* MnP2O6 (C2/c): r2SCAN+U total magnetic moment per atom 0.28 μB per atom
* monoclinic Gd3 Na1 O14 Sb2 Ti2 (C2/m): r2SCAN total magnetic moment per atom 0.32 μB per atom
* La4CoO8 (Cmmm): r2SCAN+U total magnetic moment per atom 0.08 μB per atom
* tetragonal magnesium zirconium platinum antimonide MgZrPt2Sb2 (I-42d): r2SCAN elastic stiffness constant C11 185 GPa, elastic stiffness constant C12 92.2 GPa, elastic stiffness constant C13 89.6 GPa, elastic stiffness constant C33 185 GPa, elastic stiffness constant C44 66.1 GPa, elastic stiffness constant C66 61.1 GPa
* hexagonal hafnium indium gallium carbide Hf4InGaC2 (P-6m2): r2SCAN mean Bader charge on hafnium atoms 1.65 e, mean Bader charge on indium atoms -0.94 e, mean Bader charge on gallium atoms -1.09 e, mean Bader charge on carbon atoms -2.29 e
* cubic lithium copper antimonide Li2CuSb (F-43m): r2SCAN shear elastic modulus 39.4 GPa, Young modulus 96.2 GPa, Poisson ratio 0.22, calculated density 5.30 g/cm3, incompressibility K 57.3 GPa, universal elastic anisotropy index 2.2
* rhombohedral sodium cerium tin sulfide Na4Ce3SnS8 (R-3m): r2SCAN magnitude of m_s(Ce) with SOC 0.70 Bohr magnetons, total spin moment (SOC included) 0.66 μB per formula unit
* orthorhombic NH4Be(NH3)F3·NH3 (P212121): r2SCAN+rVV10 m_e* 0.57 m_0
* tetragonal O1 Sb1 Y1 Zn1 (P4/nmm): r2SCAN energy separation between the two highest valence bands 0.00 eV
* rhombohedral Sc-Ru-Rh-In compound Sc4Ru2RhIn (R-3m): r2SCAN principal EFG component V_zz at the In site -1.96 ×10²¹ V/m², EFG asymmetry (In) 0.00, magnitude of e²qQ/h at the In site 36.5 MHz, position of the highest-frequency peak in the indium NQR spectrum 6.09 MHz
* triclinic indium chromium fluoride InCrF3 (P-1): r2SCAN+U+rVV10 magnitude of e²qQ/h at the Cr site 6.62 MHz, position of the highest-frequency peak in the chromium NQR spectrum 3.33 MHz
* orthorhombic zirconium phosphide Zr3P2 (Pnma): r2SCAN formation energy per atom -1.39 eV atom⁻¹